First-principles data

According to PBEsol on HSE06 geometries, Y on Al's site next to a vacancy of N in wurtzite AlN (P63mc) (charge 0, spin 1/2, about Cs symmetry, nucleus: Al with 4 N at 1.88 to 1.93 Å, 4.78 Å from the atom with the most spin) (remark: the isotropic part lacks core polarization) has an isotropic component of the aluminum-27 hyperfine interaction of 9.55 MHz and a ²⁷Al anisotropic hyperfine constant b (A∥ = a + 2b) of 0.99 MHz.
At the r2SCAN on HSE06 geometries level, a Ca–Ga defect pair (Ca_Al–Ga_Al) in corundum (alumina) (charge 0, spin 1/2, about C1 symmetry, nucleus: Al with 6 O at 1.84 to 1.95 Å, 1.95 Å from the atom with the most spin) (remark: the isotropic part lacks core polarization) shows an isotropic component of the aluminum-27 hyperfine interaction of -11.4 MHz and a ²⁷Al anisotropic hyperfine constant b (A∥ = a + 2b) of 1.83 MHz.